DFT results

rhombohedral K₃Au₃Sb₂ in R3̄m (carriers: electrons) was studied in PBEsol, with the gap widened to HSE06's, where its electronic permittivity with the gap widened to HSE06's equals 10.3 and its static permittivity with the gap widened to HSE06's equals 18.2.
zinc blende beryllium sulfide in F4̄3m (carriers: holes) was studied in PBEsol, with the gap widened to HSE06's, where its electronic permittivity with the gap widened to HSE06's equals 4.8 and its static permittivity with the gap widened to HSE06's equals 6.8.
Within PBEsol, with the gap widened to HSE06's, zinc blende aluminum arsenide (carriers: holes) is found to have an electronic permittivity with the gap widened to HSE06's of 8.4 and a static permittivity with the gap widened to HSE06's of 10.4.
orthorhombic K₂ZnPb in Cmcm (carriers: electrons) was studied in PBEsol, with the gap widened to HSE06's, where its electronic permittivity with the gap widened to HSE06's equals 12.3 and its static permittivity with the gap widened to HSE06's equals 17.9.